compound  system  method  remark  optical relative permittivity parallel to a  high-frequency dielectric constant along b  optical permittivity ε∞ along c
anatase TiO2 with 4 Sn for Ti in 8 formula units  one quasi-random cell, stress-free, space group P2221, the ideal anatase cell's axes a ≤ b  PBEsol on r2SCAN+rVV10 geometries  this method missed its lab check  5.22  5.22  5.07
Te-substituted anatase TiO2 (1 Te on Ti sites per 8 formula units)  fully optimized at 0 GPa, space group P-42m, anatase prototype axes, a ≤ b  DFT (LDA)  the same calculation in PBEsol on the r2SCAN+rVV10 structure missed its lab check; the gap is narrow, which makes responses unsure  7.96  7.96  7.06